Computed values

Task: estimate the r2SCAN + T-matrix and Boltzmann transport result for a Si(Zn) center in wurtzite ZnO (#186) (q = +2, without phonon-carrier scattering, orientational average) (remark: this method missed its lab check on dopants that give free carriers; the defect's scattering is probably a little low).
Answer: lattice thermal conductivity at 300 K (1e17 defects/cm³) 48.1 W/(m K), lattice thermal conductivity at 300 K (1e18 defects/cm³) 47.8 W/(m K), lattice thermal conductivity at 300 K (1e19 defects/cm³) 45.7 W/(m K), lattice thermal conductivity at 300 K (1e20 defects/cm³) 34.0 W/(m K) and lattice thermal conductivity at 300 K (1e21 defects/cm³) 15.1 W/(m K)

Q: What does transition-state theory on optB88-vdW//r2SCAN+rVV10 give for the reaction [C4H9S]* + MoCl5 → Cl* + [C4H9S]MoCl4 at a full inhibitor layer of butanethiol (bound by BuSH + OH* → C4H9S* + H2O; 5.6 per nm²) on Cu2O(100) with 5.6×10¹⁴ cm⁻² bridging OH (copper native oxide model) (lateral cell area 1.43 nm², under 10 Pa of gas) (remark: not checked against measurements; a higher saddle may lie on the way; a surface atom is drawn up, over an unknown barrier; from a constrained structure, not a true saddle; includes a rearrangement of the surface; the adsorbed precursor is ionized, so this holds only at about one per cell; the top may be a constrained point on the way into the layer; with estimated vibrations)?
A: The Arrhenius activation energy of the reaction from the adsorbed state (400 °C) is 3.09 eV and the log10 of the rate constant of the reaction from the adsorbed state in s⁻¹ (400 °C) is -10.3.

Task: estimate the rev-vdW-DF2 result for the surface reaction SiHI* → SiI* + H* on the Si-terminated PtSi(011) surface (axes b < a < c) (remark: not checked against measurements).
Answer: reaction energy (each species adsorbed separately) -0.49 eV

Task: estimate the ωB97M-V//ωB97X-D3(BJ) result for gaseous ZrCpF (name: (cyclopentadienyl)fluorozirconium).
Answer: change in the cation's energy on relaxing from the neutral's geometry -0.07 eV